At the HSE06@PBE level, rhombohedral InAlSb2 (space group R3m, rhombohedral) (-1% [0001] uniaxial strain) shows a computed E_gap of 0.84 eV.
At the PBE+D3(BJ) level, trigonal HfVPtSe6 (space group P3m1, trigonal) (under biaxial strain of -2% in the (11-20) plane) shows a mean atomic volume of 20.8 Å^3/atom.
As measured, HfO2 (phase not stated) has a band gap of 5.9 eV. At the GLLB-SC level, rutile HfO2 shows a computed E_gap of 7.09 eV.
According to PET-OMAD-S+D3(BJ) (machine-learned potential), rhombohedral ZrSi3C4 (space group R3m, rhombohedral) has a wavenumber of the lowest-lying optical phonon at the Brillouin zone centre (negative if imaginary) of -80.53 cm⁻¹.
According to SevenNet-l3i5 (machine-learned potential), Zr2GeSiO8 (space group Imm2) has a mean atomic volume of 11.1 Å^3/atom.
According to SCAN, a nanosheet of MoS2 (uniaxial strain ε_yy = +0.5%, y in-plane and ⊥ shortest lattice vector) has a conduction band minimum below the vacuum level of 4.46 eV.
At the PBE+D3(BJ) level, AgIn2Sn2 (space group I4mm) (-0.75% biaxial strain in the (001) plane) shows a computed E_gap of 0.00 eV.
According to r2SCAN, orthorhombic KCoHfF7 (space group Cmcm, orthorhombic) has a highest spin moment of any atom of 2.770 μB.
At the LDA level, trigonal ZrV2SSe5 (space group P3m1, trigonal) (under biaxial strain of -3.6% in the (0001) plane) shows an electronic DOS in a window of about ±0.2 eV centered on the Fermi energy of 0.665 states/eV per atom, a spin polarisation of the electronic states near the Fermi level of -0.30 % and a highest spin moment of any atom of 0.071 μB.
At the LDA level, a sheet of Pt2SeTe (on the lattice of Pt2STe) shows a wavenumber of the lowest-lying optical phonon at the Brillouin zone centre (negative if imaginary) of 100.7 cm⁻¹.
According to r2SCAN, trigonal InAlSbAs (space group P3m1, trigonal) has a density of 4.869 g/cc, a nearest-neighbor distance averaged over all atoms of 2.604 Å, a lattice constant a of 4.316 Å, a lattice constant c of 21.47 Å and a ⟨d_NN⟩ (Sb site, 4-fold coordination) of 2.732 Å.
At the PBE+rVV10L level, AgCuAu2Sn2 (space group Immm) (+0.75% uniaxial strain along [001]) shows a computed E_gap of 0.00 eV.
At the HSE06@PBE level, tetragonal Pb2GaSbO6 (space group P4/mmm, tetragonal) (+0.75% [110] uniaxial strain) shows a computed E_gap of 1.84 eV.
At the PBE level, trigonal HfZrTiO6 (space group P3m1, trigonal) shows a formation energy per atom of -3.15 eV atom⁻¹.
According to PBEsol, TaNbCo4 (space group F-43m) (+2% uniaxial strain along [001]) has a density of 11.41 g/cc, a nearest-neighbor distance averaged over all atoms of 2.472 Å, a shortest Nb nearest-neighbour distance of 2.748 Å, a distance from niobium to the furthest atom in its first coordination sphere of 2.889 Å and an average strain perpendicular to the loading direction of -0.608 %.
According to PBEsol, orthorhombic Fe3Pt4Ni5 (space group Amm2, orthorhombic) (under biaxial strain of +3% in the (010) plane) has a distance from nickel to the furthest atom in its first coordination sphere of 2.851 Å and a strain component in the direction normal to (010) of -2.213 %.